Computed values

1. Ba3P2O2S6 (P-3m1): r2SCAN (remark: doubtful) direction-averaged hole mass mh (harmonic mean) 0.805 m_e